Simulation summary

compound	space group	case	functional	remark	result
low-density non-crystalline InGaZnO4 (mass density 5.53 g/cm³)	-	O atom (bonded to 2 In, 1 Ga and 1 Zn; 3.03 Å from the defect) at an O vacancy holding one H (charge +1; as H on metal; the missing O was bonded to 1 In, 1 Ga and 1 Zn; nearest metals Ga at 1.7 Å, Zn at 2.0 Å, In at 2.3 Å, Ga at 2.8 Å and Ga at 3.3 Å)	HSE06 on r2SCAN geometries	such values missed their lab check; a learned potential made the glass; includes a lasting rearrangement of the glass	C_Q(¹⁷O) -1.75 MHz
clean Co(0001) surface	-	reaction Ru(EtCp)2 → C14H17Ru* + H* (by C-H scission; Ru(EtCp)2 = bis(ethylcyclopentadienyl)ruthenium) at a full inhibitor layer of (dimethylamino)trimethylsilane (bound by SiMe3(NMe2) → SiC5H14N* + ½ H2; 2.0 per nm²), cell footprint 1.47 nm², gas pressure set to 10 Pa	transition-state theory on r2SCAN+rVV10	not checked against measurements; the inhibitors move aside, over an unknown barrier; with estimated vibrations	Arrhenius activation energy referenced to the adsorbed state at 250 °C 1.06 eV; log10 of the pre-exponential factor for the reaction from the adsorbed state in s⁻¹ at 250 °C 13.1; log10 of the forward rate constant from the adsorbed state (s⁻¹) at 250 °C 2.9; lg(k_rev/s⁻¹), T = 250 °C 5.8; log10 of the reactive sticking probability at 250 °C -7.9
sapphire (aluminum(III) oxide)	-	point defect v_Al, charge +3, spin 2, about C1 symmetry, nucleus: O with 4 Al at 1.89 to 2.05 Å, 4.46 Å from the atom with the most spin	HSE06	a lower, rearranged state exists; the state is in doubt; the ground state is unsure	¹⁷O HFC principal value Aii (lowest in magnitude) 0.96 MHz; intermediate-magnitude principal value of the ¹⁷O hyperfine tensor 1.04 MHz; ¹⁷O A-tensor eigenvalue of largest magnitude -30.9 MHz; core contribution to the ¹⁷O Fermi contact term 8.88 MHz
polar o-ZrO2 with 6.25% of the cations replaced by Sr, placed by filling adjacent cation planes normal to its b axis in turn, and 3.12% of the O sites vacant for compensation	-	unstrained Zr30Sr2O62 supercell	HSE06	not checked against measurements	a-axis lattice constant 5.294 Å; b-axis length 5.067 Å; lattice constant c 5.131 Å
the gas-phase ligand exchange AlF3 + AlH3 → AlHF2 + AlH2F	-	-	PW6B95-D3(BJ)//ωB97X-D3(BJ)	not checked against measurements	ΔH_rxn at 298 K -24.5 kJ/mol
H-covered Si(001)-2×1 with rebonded SB steps	-	reaction H* + H* → H2(g) (recombinative desorption) at two neighbouring rebonded atoms at a step's foot (Si-H and Si-H), 4.73 nm² cell	HSE06-D3(BJ)//r2SCAN+rVV10	not checked against measurements	reaction energy to the separated products 2.35 eV; E_rxn, adsorbed final state, no desorption 2.27 eV; desorption energy of the gaseous product 0.08 eV
tetragonal Ti2Ga3	P4/m	cell and coordinates from the r²SCAN meta-GGA	r2SCAN+SOC + Boltzmann transport with a constant mean free path	the same calculation in r2SCAN missed its lab check; the mean Hall coefficient's sign depends on the scattering that is assumed	ordinary low-field Hall coefficient RH for B ∥ a at 295 K (negative for electrons) 2.76 ×10⁻¹⁰ m³/C; RH (ordinary, B → 0, B ∥ c, T = 295 K, negative if electron-like) -0.950 ×10⁻¹⁰ m³/C; orientation-averaged normal Hall coefficient at 295 K (low field, negative for n-type conduction) 1.53 ×10⁻¹⁰ m³/C
otherwise H-covered 4H-SiC(000-1) with bilayer steps	-	reaction SiH2(g) + CH3* → CH2(SiH3)* (insertion in a surface bond) at a surface Si atom at a step's edge, a neighbouring Si bears H, 2.62 nm² cell	rev-vdW-DF2//r2SCAN+rVV10	not checked against measurements; a structure isn't fully relaxed	reactant adsorption energy (negative if bound) -0.50 eV; reaction energy from separated reactants to product -2.38 eV